Computed values

HSEsol gives Cs2PdBr2Cl3 (space group I4/mmm) a total magnetic moment per atom of 0.00 Bohr magnetons per atom.
r²SCAN gives Co2Mn3O8 (space group Pmn21) (remark: the magnetic order is undecided) a total magnetic moment per atom of 0.23 Bohr magnetons per atom.
r2SCAN+U predicts that CuFeF6 (space group R-3) has a total magnetic moment per atom of 0.38 Bohr magnetons per atom.
GGA-PBE predicts that H4Si4B2O9 (space group P1) has a total magnetic moment per atom of 0.00 Bohr magnetons per atom.
r2SCAN+U gives Li2MoO2F (space group Cmc21) a total magnetic moment per atom of 0.00 Bohr magnetons per atom.
r²SCAN predicts that Sr3Mg9As8 (space group P-3m1) has a total magnetic moment per atom of 0.00 Bohr magnetons per atom.
r²SCAN gives MnWN2 (space group Pbcm) a total magnetic moment per atom of 0.00 Bohr magnetons per atom.
r2SCAN+D4 gives C2H2NBr2 (space group P-1) a total magnetic moment per atom of 0.00 Bohr magnetons per atom.
GGA-PBE gives Na3YBr6 (space group P-31c) a total magnetic moment per atom of 0.00 Bohr magnetons per atom.
r2SCAN+U predicts that Rb2FeGaO4 (space group Pc) has a total magnetic moment per atom of 0.00 Bohr magnetons per atom.
r2SCAN+rVV10 predicts that KBa2Au2Bi (space group P-3m1) has a total magnetic moment per atom of 0.00 Bohr magnetons per atom.
GGA-PBE gives Ca2MoN3 (space group C2/m) a total magnetic moment per atom of 0.00 Bohr magnetons per atom.
r2SCAN+rVV10 gives Cs3YV2O8 (space group P-3m1) a total magnetic moment per atom of 0.00 Bohr magnetons per atom.
r2SCAN+rVV10 predicts that Y2Te2Se (space group R-3m) has a total magnetic moment per atom of 0.00 Bohr magnetons per atom.
r2SCAN+rVV10 gives Ba3Mn9Sb2As6 (space group Imm2) a total magnetic moment per atom of 0.25 Bohr magnetons per atom.
GGA-PBE predicts that CuS6 (space group C2) has a total magnetic moment per atom of 0.00 Bohr magnetons per atom.
r2SCAN+U predicts that TaVO4 (space group I41md) has a total magnetic moment per atom of 0.33 Bohr magnetons per atom.
r2SCAN+rVV10 gives CsLu2O3(OH) (space group I4mm) a total magnetic moment per atom of 0.00 Bohr magnetons per atom.
r²SCAN predicts that Cs2SnTe3 (space group C2/m) has a total magnetic moment per atom of 0.00 Bohr magnetons per atom.
r2SCAN+rVV10 predicts that CrAsO4 (space group I41md) has a total magnetic moment per atom of 0.00 Bohr magnetons per atom.
r²SCAN predicts that CsYF4 (space group Cmcm) has a total magnetic moment per atom of 0.00 Bohr magnetons per atom.
r²SCAN gives CaVOS2 (space group P-1) a total magnetic moment per atom of 0.00 Bohr magnetons per atom.
r²SCAN gives beta-Ca3N2 a total magnetic moment per atom of 0.00 Bohr magnetons per atom.
GGA-PBE gives K3P2Cl9 (space group P321) a total magnetic moment per atom of 0.00 Bohr magnetons per atom.